{"formula": "K3InCl6", "sg": "R-3, no. 148", "case": "Cu_i^× center, 30 atoms per supercell, pure elements as reference", "xc": "PBEsol", "E_form [eV]": 1.78}
{"formula": "LaNi2GeN", "sg": "C2/c, no. 15", "case": "Vac_N^× center, 30 atoms per supercell, pure elements as reference", "xc": "HSE06", "remark": "doubtful: it includes the strain energy of another functional's geometry", "E_form [eV]": 0.59}